{"compound": "Re3SnS4Te4", "space_group": "R3m", "system": "Se substituting for S (next to 3 Re), 1 in 16", "method": "r2SCAN+D3(BJ)", "electronic DOS in a window of about ±0.4 eV centered on the Fermi energy [states/eV per atom]": 0.394}
{"compound": "MoTaS3Se", "space_group": "P-3m1", "system": "neutral Se on the S site (SeS) (site 3 of 3), simulation box of 36 atoms", "method": "BEEF-vdW", "electronic DOS in a window of about ±0.4 eV centered on the Fermi energy [states/eV per atom]": 0.333}
{"compound": "Al6Zn2Ni", "space_group": "P31m", "system": "neutral Ni on the Al site (NiAl) (4-fold site), simulation box of 27 atoms", "method": "PBEsol", "electronic DOS in a window of about ±0.4 eV centered on the Fermi energy [states/eV per atom]": 0.378}
{"compound": "BiSnInAu3", "space_group": "R3", "method": "r2SCAN", "electronic DOS in a window of about ±0.4 eV centered on the Fermi energy [states/eV per atom]": 0.399}
{"compound": "Au2Nb3", "space_group": "I4/mmm", "system": "Cu at the Au position (CuAu), 1 in every 10 substituted", "method": "r2SCAN", "electronic DOS in a window of about ±0.4 eV centered on the Fermi energy [states/eV per atom]": 0.613}
{"compound": "Ta2VMoC2", "space_group": "P3m1", "system": "Zr substituting for V, 1 in 4", "method": "r2SCAN", "remark": "doubtful: the average over energy may be far from the value at the Fermi level itself, and can even change the other way", "electronic DOS in a window of about ±0.4 eV centered on the Fermi energy [states/eV per atom]": 0.397}
{"compound": "Al8CuCoRu6", "space_group": "P4/mmm", "method": "HSE06", "remark": "doubtful", "electronic DOS in a window of about ±0.4 eV centered on the Fermi energy [states/eV per atom]": 0.333}
{"compound": "V2O3 (divanadium trioxide)", "space_group": "R-3", "method": "WC", "electronic DOS in a window of about ±0.4 eV centered on the Fermi energy [states/eV per atom]": 0.719, "spin polarisation of the electronic states near the Fermi level [%]": 20.86, "largest on-site spin moment [Bohr magnetons]": 1.176, "expt.": "V2O3 (phase not stated): ordered moment = 1.2 μB (for V, antiferromagnetic insulating phase)"}
{"compound": "PtCo2Hf5", "space_group": "Fmmm", "system": "Au at the Pt position (AuPt), 1 in every 4 substituted", "method": "BEEF-vdW", "electronic DOS in a window of about ±0.4 eV centered on the Fermi energy [states/eV per atom]": 1.097}
{"compound": "GaPd4La2As3", "space_group": "P-4m2", "system": "neutral interstitial B (B_i), simulation box of 30 atoms", "method": "r2SCAN", "electronic DOS in a window of about ±0.4 eV centered on the Fermi energy [states/eV per atom]": 0.402}
{"compound": "W3NbS6Se2", "space_group": "P3m1", "system": "neutral Nb monovacancy (VNb), simulation box of 48 atoms", "method": "r2SCAN-L", "electronic DOS in a window of about ±0.4 eV centered on the Fermi energy [states/eV per atom]": 0.157}
{"compound": "La6CO5", "space_group": "C2/m", "system": "neutral O monovacancy (VO) (site 1 of 3), simulation box of 36 atoms", "method": "r2SCAN", "electronic DOS in a window of about ±0.4 eV centered on the Fermi energy [states/eV per atom]": 0.421}